With harmonic transition-state theory on optB88-vdW//rev-vdW-DF2, we obtain for the elementary step *AlH₂(Me-amd) → *AlH₂ + *Me-amd on Ru(0001) (Me-amd: N,N'-dimethylacetamidinate) (remark: the same calculation in rev-vdW-DF2 missed its lab check on barriers) a log10 kf(200 °C) in s⁻¹ of 5.1, a log10 kf(300 °C) in s⁻¹ of 6.0, a log10 kf(400 °C) in s⁻¹ of 6.6, a log10 of the reverse rate constant in s⁻¹ at 300 °C, per site at unit coverages of 10.8 and a log10 of the reaction probability per gas-surface collision at 300 °C of 0.0.

Calculations on an O atom (neighbours In at 2.10 Å (which has 5 O), In at 2.22 Å (6 O), In at 2.24 Å (5 O), In at 2.39 Å (6 O)) in InGaZnO₄ (amorphous) (defect-free, melt-quenched sample 2, broadened by 1 eV, energy scale aligned to the experimental peak of ZnO) with LAK with a full core hole on r²SCAN geometries (remark: not checked against measurements; a learned potential made the glass) yield an O K-edge XAS peak cross-section (1st of 4 peaks) of 1.33 Mb, a cross section at the 2nd of 4 maxima in the O K-edge NEXAFS of 0.63 Mb, an O K-edge XANES intensity at the top of peak 3 of 4 (as a cross section) of 0.69 Mb and a σ_peak (O K-edge, peak 4 of 4) of 0.33 Mb.

With r²SCAN+rVV10, we obtain for the reaction Hf* + 4 F* + 2 SiBr4(g) → Hf vacancy + HfF2Br2(g) + 2 SiFBr3(g) at a top Hf atom (originally bonded to 6 F) on amorphous HfOF2 (1.39 nm² cell) (remark: this method missed its lab check on which materials etch; one site of one small amorphous model) an overall ΔE per removed atom of 2.22 eV.

With r²SCAN+rVV10, we obtain for substitutional Cr on the W site next to Se vacancy in freestanding 2H-WSe₂ monolayer (remark: such values missed their lab check) a transition level ε(−/2−) measured from the VBM of 2.31 eV, a transition level ε(−/2−) measured down from the CBM of -0.60 eV and a defect level ε(-1/-2) with respect to the vacuum level of -3.04 eV.

With DLPNO-CCSD(T)/CBS//B3LYP-D4 plus ωB97M-V/SMD solvation with no outer waters, we obtain for the aqueous equilibrium [ZrCl4(H2O)2] + Cl⁻ ⇌ [ZrCl5(H2O)]⁻ + H2O (remark: the same calculation in ωB97M-V/SMD missed its lab check; the method's mean absolute error on like measurements is 9.5 log units) a log10 of the complex formation constant at 25 °C of 9.2.

With ωB97M-V//PBE0-D3(BJ), we obtain for the gas-phase reaction CoCp2 → CoCp + Cp (remark: not checked against measurements; unsure, as CCSD(T) disagrees; a ground state's spin is unsure) an enthalpy of reaction at 298 K of 347.8 kJ mol⁻¹.

Calculations on glide on (111) with slip vector 1/2[1-10] in zinc selenide (ZnSe) (F-43m, No. 216) (glide-type plane, not shuffle) with LDA on r²SCAN geometries (remark: not checked against measurements) yield a γus (normal relaxation only) of 2663 mJ/m².

With HSE06-D3(BJ) on r²SCAN+rVV10 geometries, we obtain for bilayer α-In₂Se₃ with AcBbA BcCaB stacking (tetrahedral sides facing each other) (P = 8 GPa along the layer normal, ABC notation starting at the bottom, uppercase for anion sites) (remark: not checked against measurements; a layer's own planes slip at some shifts, so it may keep its form only by symmetry; the stacking is a saddle in r2SCAN+rVV10 once the layers' own planes may shear; rough at this method's coarser settings) an electrostatic potential offset between vacuum plateaus (top minus bottom) of 10.4 mV.

Calculations on the decomposition of CH₂NH* into CHNH* and H* over Si/Ti-terminated TiSi₂(131) in the C54 phase (lattice constants ordered a < b < c) with harmonic transition-state theory on r²SCAN+rVV10//rev-vdW-DF2 (remark: the same calculation in rev-vdW-DF2 missed its lab check on barriers) yield a log10 kf(200 °C) in s⁻¹ of 7.5, a log10 kf(300 °C) in s⁻¹ of 8.6, a log10 kf(400 °C) in s⁻¹ of 9.3, a log10 of the reverse rate constant in s⁻¹ at 300 °C, per site at unit coverages of 9.0 and a log10 of the reaction probability per gas-surface collision at 300 °C of 0.0.

With r2SCAN, we obtain for aluminum nitride (AlN) (P6₃mc, No. 186) (wurtzite, (0001)[2-1-10] shear, all other stress components relaxed) a shear component of the Cauchy stress at an imposed shear strain of 21% of 19.5 GPa, a shear component of the Cauchy stress at an imposed shear strain of 24.5% of 20.4 GPa, a shear component of the Cauchy stress at an imposed shear strain of 26.1% of 20.5 GPa, a shear component of the Cauchy stress at an imposed shear strain of 28% of 20.4 GPa and a shear component of the Cauchy stress at an imposed shear strain of 31.5% of 19.1 GPa.

Calculations on an O vacancy in the near-interface region of amorphous Al₂O₃ on (001)-oriented bixbyite In₂O₃ (7.3 Å into the bixbyite In2O3 from interface 1, total charge 0, reaction: the O vacancy + H2 → 2 H on its cations) with RPBE + transition-state theory with a kT/h prefactor (remark: one path at one site in one model; an end point may not be fully relaxed; may include a change elsewhere in the stack; not checked against measurements) yield a common logarithm of the zero-point-corrected back-reaction rate in s⁻¹ at 125 °C of -0.5 and a common logarithm of the zero-point-corrected back-reaction rate in s⁻¹ at 400 °C of 5.2.

Calculations on HfNi3 (R-3m) (r2SCAN structure) with r²SCAN + Boltzmann transport with a constant relaxation time (remark: this method missed its lab check on Hall coefficients for a constant mean free path; the mean Hall coefficient's sign depends on the scattering that is assumed; so anisotropic that a polycrystal's value can lie far from the mean) yield an ordinary RH (B ∥ a, B → 0, 295 K) of 6.39 ×10⁻¹⁰ m³/C, a RH (ordinary, B → 0, B ∥ c, T = 295 K, negative if electron-like) of 38.7 ×10⁻¹⁰ m³/C and an ordinary RH at 295 K (low-field limit, directional average, negative if electron-like) of 17.2 ×10⁻¹⁰ m³/C.